Calculated properties

Mo5Ta3 (Imm2); PBEsol; Debye temperature from elastic constants: 379.0 K
Au5Nb (Cmmm), -1% biaxial strain in the (001) plane; r2SCAN; mean density of states in a window of roughly ±0.2 eV centred on EF: 0.833 states/eV per atom; total energy per atom referenced to zero strain: 0.935 meV atom⁻¹; avg. in-plane stress (+ = tension): -0.848 GPa